With BEEF-vdW, we obtain for trigonal NaCuBrI (#156) a theoretical E_g of 1.5 eV.
Calculations on triclinic ordered CuZn0.5Cd0.5GaS3 (#1) with r²SCAN yield a theoretical E_g of 0.8 eV.
Calculations on the (11-20) surface of Cu3Al4 (R-3m) (4.2 Å film) with optB88-vdW yield a theoretical E_g of 0.0 eV.
Calculations on MgCd2STe2 (Cm) with PBEsol+D3(BJ) yield a theoretical E_g of 1.0 eV.
With HSE, we obtain for the (110) surface of HfAg4Zn5 (P4/mmm) (8.7 Å film) a theoretical E_g of 0.0 eV.
Calculations on monoclinic Y2PdGa2 (#12) with GGA-PBEsol yield a theoretical E_g of 0.0 eV.
Calculations on a (010)-oriented surface of orthorhombic TiTa (#65) (8.0 Å thick film) with HSE yield a theoretical E_g of 0.0 eV.
With HSEsol, we obtain for the (010) surface of Y3GaSe2 (Immm) (5.7 Å film) a theoretical E_g of 0.0 eV.
Calculations on a (001)-oriented surface of tetragonal Cu2Al (#141) (16.7 Å thick film) with HISS yield a theoretical E_g of 0.0 eV.
With PBEsol+SOC, we obtain for tetragonal TiMn2Ga5 (#139) a theoretical E_g of 0.0 eV.
Calculations on orthorhombic ordered ScHf1.5Zr1.5N4 (#69) with GGA-PBEsol yield a theoretical E_g of 0.0 eV.
Calculations on a (010)-oriented surface of orthorhombic Sr3SSe2 (#71) (6.1 Å thick film) with GW (G₀W₀@r2SCAN) yield a theoretical E_g of 4.7 eV.
With r2SCAN+D3(BJ), we obtain for a nanosheet of CdCl2-type cadmium bromide (number of layers: 5) a theoretical E_g of 3.5 eV. Experimentally, bulk CdBr2 (R-3m) has a band gap of 4.47 eV.
Calculations on the (110) surface of Ba2Hf3O8 (C2/m) (17.1 Å film) with TM (remark: doubtful: the result may have an error that comes from the set-up or the analysis) yield a theoretical E_g of 1.9 eV.
Calculations on a (010)-oriented surface of monoclinic Hf2S3 (#12) (21.2 Å thick film) with r²SCAN yield a theoretical E_g of 0.0 eV.
Calculations on a (001)-oriented surface of orthorhombic ScAgSe2 (#19) (13.1 Å thick film) with HISS yield a theoretical E_g of 2.1 eV.
Calculations on a (100)-oriented surface of tetragonal YbFe4Ge2 (#136) (7.1 Å thick film) with HSE yield a theoretical E_g of 0.0 eV.
Calculations on trigonal NiAuIn2 (#164) with HISS yield a theoretical E_g of 0.0 eV.
Calculations on K4Ag3AuC8 (Fmmm) with GGA-PBEsol yield a theoretical E_g of 2.2 eV.
With HSE, we obtain for the (010) surface of ScPdP (Pnma) (7.6 Å film) a theoretical E_g of 0.7 eV.
With HSE, we obtain for a (10-10)-oriented slab of Rh2In2Sn (thickness t ≈ 8 Å (ordered-cell indices), Pb substitution at the outermost In sites) a theoretical E_g of 0.0 eV.
With HISS, we obtain for the (110) surface of Sc5MnCu4 (P4/mmm) (4.5 Å film) a theoretical E_g of 0.0 eV.
Calculations on a (11-20)-oriented surface of trigonal NiSiP2 (#156) (5.2 Å thick film) with HSE (remark: doubtful) yield a theoretical E_g of 0.3 eV.
Calculations on a (10-10)-oriented surface of rhombohedral Ti2Pt3Cu3 (#155) (8.1 Å thick film) with HSE12s yield a theoretical E_g of 0.0 eV.
With r²SCAN, we obtain for the (11-20) surface of Rb2HfF6 (P-3m1) (6.1 Å film) a theoretical E_g of 7.2 eV.
With HSE, we obtain for a (100)-oriented surface of tetragonal La3RhSe2 (#139) (8.5 Å thick film) a theoretical E_g of 0.0 eV.
With r²SCAN, we obtain for the (100) surface of Y2RhAl4Ge2 (I4/mmm) (6.2 Å film) a theoretical E_g of 0.0 eV.
Calculations on a (311)-oriented surface of cubic Mg3Ga (#221) (11.7 Å thick film) with HSE yield a theoretical E_g of 0.0 eV.
Calculations on cubic Y3ScAl4 (#229) with HSE03 yield a theoretical E_g of 0.0 eV.
With GGA-PBEsol, we obtain for a (010)-oriented surface of monoclinic Ca2O2Cl3 (#12) (10.0 Å thick film) a theoretical E_g of 0.0 eV.
Calculations on a (110)-oriented surface of tetragonal FePt4Pd (#123) (5.8 Å thick film) with HISS yield a theoretical E_g of 0.0 eV.
With LDA, we obtain for a (100)-oriented surface of orthorhombic Mg3SSe2 (#71) (9.5 Å thick film) a theoretical E_g of 0.9 eV.